Simulation summary

Within DFT-LDA, orthorhombic RbLiH₂I₄ in No. 23 is found to have a volume of 30.4 Å³ per atom. Within DFT (PBEsol), orthorhombic CaPd₂ in No. 74 is found to have a volume of 19.6 Å³ per atom. Within DFT (PBEsol), monoclinic Sr₃Al₂As₄ in No. 15 is found to have a volume of 26.3 Å³ per atom. orthorhombic BeSnPAs in No. 24 was studied in DFT (PBEsol), where its volume equals 20.7 Å³ per atom.